Computed values

We ran PET-OMAD-S (machine-learned potential) on NbWSe4 (space group Cmmm) (remark: without LO-TO splitting) and found that its highest phonon wavenumber at q = 0 (without LO–TO splitting) is 283 cm⁻¹.
When FeOCl-type TiNBr is calculated with PET-OMAD-S+D3(BJ) (machine-learned potential) (remark: without LO-TO splitting), the highest phonon wavenumber at q = 0 (without LO–TO splitting) is 642 cm⁻¹.